First-principles data

crystal  symmetry  functional  ΔE_f [eV atom⁻¹]
Sn2Ge2SSe3  #65  r²SCAN  -0.2
Sr3Pd3Ga2Sn  #44  r²SCAN  -0.7
PbGe3  #115  PET-OMat-S (machine-learned potential)  0.2
SrMg2Te3  #164  r²SCAN  -1.3